optB88-vdW//rev-vdW-DF2 predicts that the decomposition of surface-bound MoOCl4 to surface-bound MoCl4 and O on Mo(110) with 10.7 coadsorbed CO per nm² (in-plane cell area 1.12 nm²) (remark: the same calculation in rev-vdW-DF2 missed its lab check on clean surfaces' barriers; the layer rearranges into a higher form than its reference, and a lower one may exist; any barrier to entering the layer is left out; only an estimate, as no saddle converged) has an apparent activation energy relative to the gas-phase reactant of -0.24 eV.
r2SCAN+rVV10//rev-vdW-DF2 predicts that the CH3CH(CH3)OH* → CH3CH(CH2)OH* + H* step on the (111) facet of Rh precovered with 1.3 hfac per nm² (1.57 nm² cell, hfac: hexafluoroacetylacetonate) (remark: the same calculation in rev-vdW-DF2 missed its lab check on clean surfaces' barriers; any barrier to entering the layer is left out; the slab's lower magnetic state isn't used) has an apparent activation energy relative to the gas-phase reactant of -1.00 eV.
optB88-vdW//rev-vdW-DF2 predicts that the CH3CH(CH3)OH* → CH3C(CH3)OH* + H* step on the (111) facet of Ir precovered with 1.9 hfac per nm² (1.61 nm² cell, hfac: hexafluoroacetylacetonate) (remark: the same calculation in rev-vdW-DF2 missed its lab check on clean surfaces' barriers; the barrier may be too low, as DFT didn't follow the whole path; any barrier to entering the layer is left out) has an apparent activation energy relative to the gas-phase reactant of -0.58 eV.
optB88-vdW//rev-vdW-DF2 predicts that the reaction Ru(chd)(CO)3* → Ru(cyclo[CH2CHCHCHCHCH])(CO)3* + H* on Ru(10-15) precovered with 5.9 NH per nm² (1.69 nm² cell, chd: 1,3-cyclohexadiene) (remark: the same calculation in rev-vdW-DF2 missed its lab check on clean surfaces' barriers; the layer rearranges into a higher form than its reference, and a lower one may exist; the search may have missed a lower arrangement of the layer; DFT didn't follow the whole path) has an apparent activation energy relative to the gas-phase reactant of -1.38 eV.